Simulation summary

Within ωB97M-V/C-PCM//B3LYP-D4, the aqueous cleavage of the Si-Br bond of Si(SiH3)3-Br (a cluster model of silicon after a halogen's etch) by HF2⁻ (1 further explicit water, etchant at 1 mol/L, associative path) (remark: this method missed its lab check; no saddle was found, so a constrained structure stands in for it; with so few waters the separated reactants lie too high, so the etchant seems too reactive) is found to have a ΔG(isolated reactants → transition state 2) for cleavage of the Si–Br bond at 25 °C of -20.4 kJ/mol. Within HSE, a silver dopant on an yttrium site (Ag_Y) in YAG (YAG) is found to have a d_min(Ag–O), q = -1 of 2.22 Å, an Ag displacement from the ideal lattice site, charge state -1 of 0.16 Å, a d_min(Ag–O), q = -2 of 2.46 Å and an Ag displacement from the ideal lattice site, charge state -2 of 0.00 Å. An O atom (bonded to 1 In, 1 Ga and 1 Zn; 2.49 Å from the defect) at interstitial H (charge -1; as H on metal; nearest metals In at 1.8 Å, Zn at 2.5 Å, Ga at 2.9 Å, In at 3.1 Å and Ga at 3.1 Å) in amorphous InGaZnO4 (cooled at 3 K/ps) was studied in HSE06 on r2SCAN geometries (remark: such values missed their lab check; a learned potential made the glass; usually not the lowest form at this charge; includes a lasting rearrangement of the glass), where its oxygen-17 quadrupolar coupling C_Q equals 4.91 MHz. the aqueous equilibrium [Hg(C3H4N2)(H2O)5]²⁺ ⇌ [Hg(C3H4N2)(OH)(H2O)2]⁺ + 2 H2O + H⁺ (ligand, in any protonation state: pyrazole) was studied in r2SCAN-D4/SMD//B3LYP-D4 with 12 explicit outer waters (remark: the same calculation in ωB97M-V/SMD missed its lab check; the method's mean absolute error on like measurements is 2.6 log units; a structure keeps a stray imaginary mode), where its acidity constant pK_a at 25 °C equals 1.3. Within HSE, the zinc–hydrogen complex (Zn_Al–Hᵢ) in wurtzite aluminum nitride (charge +1, spin 1/2, about Cs symmetry, nucleus: Al with 4 N at 1.87 to 1.90 Å, 1.9 Å from the atom with the most spin, mean of 2 alike) is found to have a ²⁷Al nuclear quadrupole coupling constant (NQCC) of 3.42 MHz, a quadrupolar asymmetry parameter η_Q of 0.77, a net unpaired spin inside the atomic Voronoi polyhedron of -0.002 electrons, a l = 0 projected spin population in the atom's PAW sphere of -0.003 electrons, a p-orbital spin population in the atom's PAW sphere of -0.004 electrons and a d-projected spin magnetization within the atom's PAW sphere of 0.004 electrons. Within r2SCAN+rVV10, Sr-substituted polar orthorhombic Hf₀.₅Zr₀.₅O₂ with Sr on 6.25% of cation sites and 3.12% of the O sites vacant to compensate it ((111) epitaxial film, biaxial strain of 0%, alloy modelled by one Hf₁₅Zr₁₅Sr₂O₆₂ SQS, spatially uniform switching by oxygen transit through the metal planes, via Pbcm) is found to have a volume per cation site (TS) of 33.65 Å3 and a computed energy gap (at the transition state) of 3.93 eV. the reaction Rh(EtCp)(cod)* → Rh(cyclo[CH2CH2CHCHCH2CHCHCH])(EtCp)* + H* on Rh(111) precovered with 7.6 O per nm² (1.57 nm² cell, cod: 1,5-cyclooctadiene) was studied in rev-vdW-DF2 (remark: this method missed its lab check on clean surfaces' barriers; the layer has a lower arrangement that the search missed; the layer rearranges into a higher form than its reference, and a lower one may exist; the search may have missed a lower arrangement of the layer; any barrier to entering the layer is left out), where its E_TS relative to the gas-phase reactant equals -0.46 eV. The calcium–sulfur complex (Ca_Hf–S_O) in monoclinic hafnia (-2 charge state, on the oxygen site with 3 hafnium neighbors between 2.04 and 2.14 Å) was studied in r²SCAN, where its average partial charge from Bader analysis of 2 oxygen atoms 3.4 Å away from the defect center equals -1.35 e, its average partial charge from Bader analysis of 2 oxygen atoms 3.5 Å away from the defect center equals -1.35 e, its Bader charge of one O atom 3.9 Å from the defect center (lower value of the 2 types at that distance) equals -1.35 e, its Bader charge of one O atom 3.9 Å from the defect center (higher value of the 2 types at that distance) equals -1.29 e and its Q_Hf (Bader, single atom at r = 4.0 Å from the defect centre) equals 2.62 e. The removal of one surface atom as Ge(g) on hydrogen-terminated (100) surface of Si₀.₅Ge₀.₅ in the 2×1 reconstruction, each dimer atom singly capped, following adsorption of 6.5 oxygen atoms per square nanometer (lateral cell area of 1.23 nm²) was studied in RPBE//r2SCAN+rVV10 (remark: not checked against measurements; a rebuilt layer, which a real surface needn't reach; an upper bound; one random arrangement of the alloy), where its ΔE_rem (minimum over sites found, any ligands supplied by the surface) equals 5.11 eV. An O atom (bonded to 1 In, 1 Ga and 1 Zn; 3.51 Å from the defect) at an O vacancy (charge +2; the missing O was bonded to 1 In and 2 Ga; nearest metals Ga at 1.9 Å, Ga at 2.1 Å, In at 2.1 Å, In at 3.3 Å and Ga at 3.5 Å) in amorphous indium gallium zinc oxide with an atomic ratio of In:Ga:Zn = 3:2:1 was studied in r²SCAN (remark: not checked against measurements; a learned potential made the glass; includes a lasting rearrangement of the glass; without the cell's charged background, about 0.2 eV higher per unit of positive charge; with the core hole its sign may differ), where its initial-state O 1s core-level binding energy shift relative to the O average in the defect-free film equals -0.38 eV and its initial-state chemical shift of the O 1s XPS binding energy from the same atom's defect-free value equals 0.12 eV. Within binary-encounter-Bethe (BEB) theory on G0W0 levels//ωB97X-D3(BJ), gaseous NiH(acac) (name: (acetylacetonato)hydridonickel) (remark: not checked against measurements) is found to have a peak electron-impact total ionization cross section (TICS) of 18.7 Å² and an energy of the electron-impact ionisation cross-section maximum of 90 eV. Within RPBE//rev-vdW-DF2, the reaction Ir(cod)(Cp)* → Ir(cyclo[CCHCHCHCH])(cod)* + H* on Ir(211) precovered with 5.5 H per nm² (1.82 nm² cell, cod: 1,5-cyclooctadiene) (remark: an adsorbate's ring lies on the surface, and has nearly left its metal; the barrier may be far too high, as the path may not begin at the reactant's lowest pose; the reactant is unbound in this method, so this means little) is found to have an E_TS − E_IS, with the adsorbed reactant as initial state of 0.58 eV. Dissolved Cu in RhSi (rhodium silicide) in Pnma (chemical potentials bounded by the elemental phases or spontaneous vacancy formation, competing compounds not considered) was studied in PBEsol on r2SCAN geometries (remark: the same calculation in r2SCAN missed its lab check), where its activation energy for Si-vacancy-mediated diffusion at equilibrium under Rh-rich conditions, referenced to the most stable site equals 1.91 eV and its equilibrium E_a for Si-vacancy-assisted diffusion from the ground-state site, Si-rich equals 6.37 eV. The band of the Si-O stretch of OH bonded to Si (one mode per cell) at the reacting site after the step O-H* + Ir(EtCp)(cod) → O-Ir(cod)* + EtCpH (cod = 1,5-cyclooctadiene) on (101)-oriented alpha-cristobalite SiO₂ with 4.9 Q3 Si-OH surface sites per nm² (lateral cell size 1.6 nm²) was studied in r2SCAN+rVV10 (remark: not checked against measurements; the product may have lower forms), where its IR intensity per cell with the field normal to the surface equals 48 km/mol. The boron–magnesium complex (B_C–Mg_C) in C (carbon) in Fd3̄m (charge 0, spin 1/2, about Cs symmetry, nucleus: B with 3 C at 1.52 Å and 1 Mg at 1.88 Å, part of the defect, 3.24 Å from the atom with the most spin) was studied in HSE (remark: in a test radical the isotropic part was over 25% off the all-electron value), where its smallest-magnitude principal value of the ¹¹B hyperfine tensor equals -4.56 MHz, its intermediate-magnitude principal value of A(¹¹B) equals -6.00 MHz, its principal ¹¹B hyperfine coupling constant with the largest absolute value equals -6.34 MHz and its core spin-polarisation contribution to the ¹¹B Fermi contact term equals -0.21 MHz. Within PBEsol ΔSCF on r2SCAN+rVV10 geometries, a B atom (in B2H5; bonded to 3 H and B, and to O of the surface) of reacted B2H6 (split into B2H5 (on O) and H (on Ga)) on pristine β-Ga₂O₃(010) (adsorption density 0.73 nm⁻²) (remark: not checked against measurements; the surface is metastable, as it has a lower form; other products may be lower) is found to have a chemical shift ΔE_b of the boron 1s binding energy relative to boron bonded to 4 hydrogen atoms and to boron in B₂H₆ vapour of 0.45 eV.